Calculated properties

crystal, case, functional, remark, ¹⁷O C_Q [MHz]
amorphous InGaZnO4 generated with a cooling rate of 270 K/ps, "O atom (bonded to 2 In and 1 Ga at 1.86 to 2.15 Å), defect-free, quenched sample 1", r2SCAN with semicore states, such values missed their lab check; a learned potential made the glass, 3.77